Calculated properties

Formula; Case; Functional; Remark; Length of the shortest aluminum–oxygen bond [Å]; d_max(Al–O) [Å]; Distance from surface Al to the bonded O atom of the adsorbate [Å]
amorphous Al2O3 with 7.2 OH groups/nm²; "surface Al atom (bonded to 5 O, and to O of the adsorbate; 2.0 Å below the adsorbate-free surface's top heavy atom) beside intact adsorbed iPrOH, coverage 0.90 per nm²"; r2SCAN+rVV10; "one small patch, and a learned potential made the glass; the surface is metastable, as it has a lower form"; 1.84; 2.06; 1.97